Computed values

Ag₂Te₃Se [P3̄m1], wavelength: 633, thickness: 10 by PBEsol, for the best-conducting or the mean polarisation -> lowest plasmon resonance energy (max-conductivity or avg. polarization) 15.81 eV
CaPtGe [I4₁md] by GGA-PBEsol -> ρ(300 K) 83.9 μΩ·cm
La₂CuTaN₄ [P4/mmm] by HSE -> calculated lowest direct bandgap 0.66 eV, calculated band gap with SOC 0.56 eV
LaBe2N2 [P4/mbm] by r²SCAN -> ΔH_f -1.26 eV per atom
antimonyl bromide [P2₁] by HSE -> calculated lowest direct bandgap 3.94 eV
K2IrTlH6 [Fm-3m] by r2SCAN+rVV10 -> ΔH_f -0.32 eV per atom
PbTaBrF6 [Cm] by r²SCAN -> atomic volume 18.9 A^3/atom
Ba₂TaO₃N [Immm] by HSE -> atomic volume 16.1 A^3/atom
KNa₂Sb [Fm3̄m] by r²SCAN -> mass per unit volume 2.99 g/cm³, cohesion energy 1.98 eV per atom
Heusler LuPd₂In by r²SCAN -> atomic volume 18.5 A^3/atom
WMo₃C₄ [P6̄m2] by GGA-PBEsol -> ρ(300 K) 8.5 μΩ·cm
Na₂PdP₂ [P4/mbm] by r2SCAN+rVV10 -> net magnetization 0.00 μB/atom
Ti₂B₂C [P6₃/mmc] by r²SCAN -> r2SCAN resistivity of a square wire of width 8 nm at room temperature 29.2 μΩ·cm
PmRu₂CP [Cmcm] by r²SCAN (remark: 4f moments left out) -> net magnetization 0.00 μB/atom
Si₄Se₃ [R3̄] by r2SCAN+rVV10 -> ΔH_f -0.28 eV per atom
Nd₂ReOs₃B₄ [C2] by r²SCAN (remark: 4f moments left out) -> net magnetization 0.00 μB/atom
TaAs₂S₂ [P3m1] by r2SCAN+D3 -> atomic volume 20.6 A^3/atom
RbLi2AcF6 [R32], no spin by r²SCAN -> mass per unit volume 5.98 g/cm³, cohesion energy 4.90 eV per atom
AuGa₈ [R3̄m] by r²SCAN -> net magnetization 0.00 μB/atom
barium tellurite [P2₁/m] by r2SCAN+rVV10 -> lowest Γ-point optical vibrational wavenumber 61 cm⁻¹, wavenumber of the highest vibrational mode at the Brillouin zone center with TO–LO splitting 768 cm⁻¹, smallest principal static dielectric constant 8.64
Mg₂Pd₅ZnB₂ [P4/mbm] by r²SCAN -> ΔH_f -0.47 eV per atom
SiIBr₃ [R3m] by r²SCAN -> principal EFG component V_zz at I 83.27 10²¹ V/m², EFG asymmetry parameter η at I 0.00, highest pure quadrupole resonance frequency of iodine-127 415.6 MHz
Mg₂AgGa [Fm3̄m] by r²SCAN -> photon-energy span of the hyperbolic band 0.00 eV, chroma in the L*a*b* color space 6, CIE 1976 lightness (L*) 92, a* 1, CIELAB b* 6, smallest eigenvalue of the plasma frequency tensor 7.68 eV
RaPbW₂O₈ [C2] by r²SCAN -> ΔH_f -2.44 eV per atom
Sc₂GeI₂ [R3̄m] by HSE -> calculated lowest direct bandgap 1.18 eV
Ca₂InS₂Br₃ [C2/m] by r²SCAN -> hole DOS mass 2.18 m₀, vertical energy spacing from the valence band edge to the next band below 0.25 eV, minimum splitting between the top two valence bands near the VBM 0.21 eV, in-plane electron effective mass anisotropy ratio (max/min) 34.7, lightest in-plane electron effective mass 0.21 m₀
HfNiGa [P-62m] by r²SCAN -> net magnetization 0.00 μB/atom
LaIBr₂ [P2₁/m] by r2SCAN+rVV10 -> mass per unit volume 5.31 g/cm³, energy above the convex hull of competing phases 1 meV per atom, cohesion energy 4.29 eV per atom
SnS [Cmmm] by r2SCAN+rVV10 -> calculated band gap 0.00 eV [experiment: SnS (herzenbergite, Pnma): band gap 1.1 eV (indirect)]
Tc₃Fe₂RuGe₂ [P4̄m2] by r²SCAN -> largest atomic magnetic moment 2.86 μ_B, volume magnetization μ_0M 0.61 T, absolute DOS spin polarization at E_F 52 %, energy advantage of parallel spin alignment over the best alternative arrangement 23 meV per magnetic atom
Cs₂(NO₂)Cl [Amm2] by HSE06+D3 -> calculated lowest direct bandgap 4.81 eV, mass per unit volume 3.87 g/cm³, energy above the convex hull of competing phases 13 meV per atom
Sr2CoO3 [C2/m] by HSE -> calculated band gap 2.85 eV